Simulation summary

1. MgP2O6 [C2/c]: r²SCAN r2SCAN-BTE phonon thermal conductivity at 300 K, maximised over all directions 13.27 W/(m K), lattice thermal conductivity enhancement on isotopic purification at 300 K (r2SCAN) 0.49 %
2. Pr2PbS4 [I-42d]: r2SCAN+rVV10 r2SCAN-BTE phonon thermal conductivity at 300 K, maximised over all directions 1.17 W/(m K)
3. Y3GaO6 [Cmc21], temperature: 300, grain: 1: r²SCAN r2SCAN-BTE phonon thermal conductivity at 300 K, maximised over all directions 7.20 W/(m K), κL (avg., isotopically pure, 300 K, r2SCAN-BTE) 5.71 W/(m K), four-phonon scattering rate of heat-carrying phonons normalized to their total rate at 300 K (Boltzmann equation, r2SCAN functional) 5.0 %, mean free path above which phonons carry half of the heat at 300 K (Boltzmann transport, r²SCAN) 51.5 nm, κL along a at 300 K (BTE, r2SCAN) 5.55 W/(m K), phonon thermal conductivity along b at 300 K from r²SCAN Boltzmann transport calculations 4.36 W/(m K)
4. Zn2TeSe [R3m]: r²SCAN r2SCAN-BTE phonon thermal conductivity at 300 K, maximised over all directions 11.39 W/(m K), lattice thermal conductivity enhancement on isotopic purification at 300 K (r2SCAN) 4.5 %
5. V2SiO5 [P-1], temperature: 300, grain: 20: r²SCAN (remark: without scattering by spins) r2SCAN-BTE phonon thermal conductivity at 300 K, maximised over all directions 14.62 W/(m K), κL (avg., isotopically pure, 300 K, r2SCAN-BTE) 13.31 W/(m K), κL along a at 300 K (BTE, r2SCAN) 12.31 W/(m K), phonon thermal conductivity along b at 300 K from r²SCAN Boltzmann transport calculations 14.34 W/(m K), c-axis κ_lat at 300 K from first-principles Boltzmann transport (r²SCAN) 13.41 W/(m K)
6. AlZnBS4 [I-4]: r2SCAN+rVV10 r2SCAN-BTE phonon thermal conductivity at 300 K, maximised over all directions 16.77 W/(m K)
7. theta-Al2O3 [C2/m], temperature: 300, grain: 20: r²SCAN r2SCAN-BTE phonon thermal conductivity at 300 K, maximised over all directions 49.64 W/(m K), κL (avg., isotopically pure, 300 K, r2SCAN-BTE) 37.92 W/(m K), four-phonon scattering rate of heat-carrying phonons normalized to their total rate at 300 K (Boltzmann equation, r2SCAN functional) 3.3 %, mean free path above which phonons carry half of the heat at 300 K (Boltzmann transport, r²SCAN) 51.7 nm, κL along a at 300 K (BTE, r2SCAN) 28.26 W/(m K), phonon thermal conductivity along b at 300 K from r²SCAN Boltzmann transport calculations 49.64 W/(m K) [expt.: Al2O3 (corundum, R-3c): thermal conductivity 0.3 W/(cm K) (in the basal plane, 298 K)]
8. GaIn2Cu3Se6 [C2]: r²SCAN r2SCAN-BTE phonon thermal conductivity at 300 K, maximised over all directions 5.76 W/(m K)
9. HgMgSi2As4 [I-4]: r²SCAN r2SCAN-BTE phonon thermal conductivity at 300 K, maximised over all directions 3.85 W/(m K), r2SCAN lattice thermal conductivity for 50 nm grains normalized to the bulk value at 300 K 46.6 %
10. CdCu2GeTe2S2 [C2]: r²SCAN r2SCAN-BTE phonon thermal conductivity at 300 K, maximised over all directions 3.94 W/(m K)
11. X1-Lu2SiO5: r²SCAN r2SCAN-BTE phonon thermal conductivity at 300 K, maximised over all directions 4.70 W/(m K)
12. ZnMgS2 [Pna2_1], temperature: 300: r²SCAN r2SCAN-BTE phonon thermal conductivity at 300 K, maximised over all directions 13.39 W/(m K), κL (avg., isotopically pure, 300 K, r2SCAN-BTE) 13.01 W/(m K), four-phonon scattering rate of heat-carrying phonons normalized to their total rate at 300 K (Boltzmann equation, r2SCAN functional) 8.2 %, mean free path above which phonons carry half of the heat at 300 K (Boltzmann transport, r²SCAN) 188.8 nm, κL along a at 300 K (BTE, r2SCAN) 11.76 W/(m K), phonon thermal conductivity along b at 300 K from r²SCAN Boltzmann transport calculations 12.64 W/(m K)